First-principles data

a freestanding (001)-oriented HfO$_{2}$ thin film 6 cation layers thick, cut from the ferroelectric orthorhombic Pca2_1 phase (polar axis c, with 1 × (F⁻ added on the positive face and H⁺ added on the negative face) per 26 Å² cell) was studied in PBEsol on r2SCAN+rVV10 geometries (remark: not checked against measurements; sensitive to the arrangement of H), where its vacuum level difference between the polar faces (positive minus negative) equals -0.06 eV. a free-standing (001) film of 6 cation layers cut from polar orthorhombic (Pca21) ZrO2 (polar axis c, 1×2 cell, with 1 × (OH⁻ added on the positive face and H⁺ added on the negative face) per 53 Å² cell) was studied in r2SCAN+rVV10 (remark: not checked against measurements; sensitive to the arrangement of H), where its vacuum level difference between the polar faces (positive minus negative) equals 1.21 eV.